First-principles data

According to r2SCAN+rVV10, Be on Mo's site in 3R-MoS2 (space group R3m) has a Bader charge of the Be atom (defect charge 0) of 1.67 e.